B2GP-PLYP-D3(BJ)//ωB97X-D3(BJ) predicts that the gas-phase dissociation IrCp(cod) → IrCp + cod (cod: 1,5-cyclooctadiene) (remark: not checked against measurements) has a ΔE_diss(0 K) of 5.66 eV.
HSE06 ΔSCF on r²SCAN+rVV10 geometries gives a C atom (in CH4GaO; bonded to 3 H and Ga) of the adsorbed product of the step O-GaMe2* + H2O → O-GaMe(OH)* + CH4 (earlier: GaMe3 binds at O-H and loses Me as CH4) on amorphous InGaZnO4 with 6.9 OH per nm² (coverage 0.86 per nm²) (remark: its lab check passed, but had no case like this; one small patch, and a learned potential made the glass; the surface is metastable, as it has a lower form; the product may have lower forms) a C 1s BE (vs. E_vac of the adsorbate-free surface, one-point calibration to experiment) of 289.52 eV.
RPBE//rev-vdW-DF2 predicts that CF3 adsorbed on Ir(111) (remark: the same calculation in rev-vdW-DF2 missed its lab check) has a formation energy E_f with respect to gaseous HF, CH₄ and H₂ of 2.89 eV.
RPBE on r²SCAN+rVV10 geometries predicts that one Ta atom on a free-standing octahedral (1T) HfS₂ monolayer missing one S atom from the upper face and a nearest S atom from the lower face (remark: not checked against measurements) has an Eb for penetration through the sheet, from the landing site of 1.88 eV.
transition-state theory on rev-vdW-DF2//r²SCAN+rVV10 (no better than guessing on published processes) predicts that the initial uptake of tricarbonyl(2,3-dimethylbutadiene)ruthenium with no inhibitor on bare TiN(100) compared with a-Si₃N₄ terminated by 4.3 NH₂ and 4.3 NH groups per nm² (precursor supplied at 10 Pa) (remark: this method missed its lab check on sticking probabilities; first steps on ideal surfaces, not a film's selectivity; one patch of a glass that a learned potential made; the limits are for a further step that takes 1 s or no time; the slab has a lower form; this approach missed its lab check on selectivity; uptake on TiN(100) is rough) has a lower-bound log₁₀ uptake-rate ratio, TiN(100)/Si₃N₄, at 150 °C of 15.7, a lower-bound log₁₀ uptake-rate ratio, TiN(100)/Si₃N₄, at 250 °C of 12.1, a lower-bound log₁₀ uptake-rate ratio, TiN(100)/Si₃N₄, at 350 °C of 9.7, an upper limit of log10 of the uptake rate on TiN(100) over that on Si₃N₄ at 150 °C of 17.1, an upper limit of log10 of the uptake rate on TiN(100) over that on Si₃N₄ at 250 °C of 13.4 and an upper limit of log10 of the uptake rate on TiN(100) over that on Si₃N₄ at 350 °C of 10.9.
transition-state theory on ωB97M-V//PBE0-D3(BJ) predicts that the gas-phase reaction ZrBr4 + H2O → ZrBr3(OH) + HBr (remark: not checked against measurements; the barrier from the reactants' complex may be much higher) has a log10 k_eff (s⁻¹) per molecule at 100 Pa co-reactant pressure and 200 °C of 1.3, a log10 k_eff (s⁻¹) per molecule at 100 Pa co-reactant pressure and 300 °C of 1.7 and a log10 k_eff (s⁻¹) per molecule at 100 Pa co-reactant pressure and 400 °C of 2.0.
GGA-PBEsol gives the Cu(111)/Si-terminated 3C-SiC(111) coincidence interface containing Ni (1 solute per 0.72 nm², 13:9 surface unit cell match, twist angle 13.9°, SiC strain -1.4% and -1.4%) (remark: the same calculation in r2SCAN missed its lab check; an idealized interface, with no sites tried inside the SiC; the conductor would break within itself first) a change in ideal work of separation per segregant atom, Rice-Wang thermodynamic model, segregant on the Cu fracture surface (negative if embrittling) of 0.22 eV.
CCSD(T)//ωB97X-D3(BJ) gives the gas-phase ion-pair formation e⁻ + AlMe2(iBu) → AlMe(iBu)⁺ + CH3⁻ + e⁻ (remark: not checked against measurements) a 0 K thermochemical threshold energy of 9.32 eV.
r²SCAN+rVV10 predicts that clean p(2×2) Ge(100) with tilted (buckled) surface dimers and adsorbed SF₄ (non-dissociative adsorption, θ = 0.78 nm⁻²) (remark: at best metastable, as a reacted form is lower in r2SCAN+rVV10) has a q_ads (Bader, net) of -0.35 e and a vacuum energy level shift on adsorption of 0.31 eV.
r²SCAN gives F_i in an a-HfO₂ stack with TiN(001) electrodes on both sides (1.7 Å from the outermost electrode layer at interface 1, areal density 8.6×10¹³ cm⁻²) (remark: one site in one model; includes a wider rearrangement of the stack; not checked against measurements) a defect formation energy, EF set by the metal electrode, μ from the total energy of the F₂ molecule of -4.40 eV.
r²SCAN-D4/SMD//B3LYP-D4 with no outer waters gives the aqueous equilibrium [Bi(H2O)8]³⁺ + C6H5O7³⁻ ⇌ [Bi(C6H5O7)(H2O)4] + 4 H2O (ligand, in any protonation state: citrate) (remark: the same calculation in ωB97M-V/SMD missed its lab check; the method's mean absolute error on like measurements is 8.8 log units) a log10 of the association constant at 25 °C of 31.9.
r²SCAN with HSE06 band edges predicts that substitutional Ge on the C site in 4H-SiC (Wyckoff 2b site, 4-fold coordinated by Si, mean neighbour distance 1.88 Å) (remark: a further charge may be stable) has a maximum stable charge state of 1 e and a lowest stable charge state of 0.00 e.
B3LYP-D4/C-PCM predicts that the first transition state in the aqueous cleavage of the Si-N bond of Si(NHSiH3)3-NH2 (a cluster model of silicon nitride) by H2O2 (keeping its O-O bond) (3 further explicit waters, etchant at 1 mol/L, associative path; at this point: Si-O forms) has a silicon–nitrogen separation along the bond to the leaving group of 1.840 Å, an imaginary frequency magnitude of 68 1/cm, a bond-forming Si–O distance of 2.511 Å and an angle between the forming bond and the leaving-group bond of 75 deg.
ωB97M-V//r²SCAN+rVV10 with a CCSD(T) cluster correction predicts that the reaction N-H* + SiH3(NSi2H6) → N-SiH2(NSi2H6)* + H2 (first ligand exchange) on (0001) surface of β-Si₃N₄ covered by 6.0 NH₂ and 6.0 NH per nm² (1.50 nm² supercell) (remark: r2SCAN+rVV10 missed its lab check on barriers) has an energy barrier measured from the adsorbed state of 1.49 eV, an ETS − E(separated reactants) of 0.95 eV and a reverse activation energy from the adsorbed products of 1.70 eV.
transition-state theory on optB88-vdW//r²SCAN+rVV10 (no better than guessing on published processes) predicts that the initial uptake of tricarbonyl(trimethylenemethane)ruthenium with no inhibitor on amorphous MoO3 with 4.1 OH per nm² (a model of molybdenum's native oxide) versus amorphous SiO2 with 4.1 OH per nm² (precursor at 10 Pa) (remark: r2SCAN+rVV10 missed its lab check on sticking probabilities; first steps on ideal surfaces, not a film's selectivity; one patch of a glass that a learned potential made; the limits are for a further step that takes 1 s or no time; the reference surface relaxed to a lower form; the slab has a lower form; this approach missed its lab check on selectivity; uptake on oxidised Mo may be too low) has a lower-bound log₁₀ uptake-rate ratio, oxidised Mo/SiO₂, at 250 °C of -0.4, a lower-bound log₁₀ uptake-rate ratio, oxidised Mo/SiO₂, at 350 °C of -2.1, an upper limit of log10 of the uptake rate on oxidised Mo over that on SiO₂ at 250 °C of 1.8 and an upper limit of log10 of the uptake rate on oxidised Mo over that on SiO₂ at 350 °C of 4.2.
r²SCAN+rVV10 gives the band of the bend of SiH bonded to three Si (mixed with the bend of SiH bonded to Ge and two Si; 2 modes per cell) at the reacting site after the step SiH2Cl2(g) → SiHCl2* + H* (at two bonded surface atoms (bare Ge and bare Ge)) on otherwise hydrogen-terminated Si(110) surface (1.3 nm² surface cell) (remark: not checked against measurements; this method's intensities are noisy on Si and Ge, and weak ones by twofold or more; the product may have lower forms) an absolute IR intensity A per cell (E-field perpendicular to the surface) of 0.8 km/mol.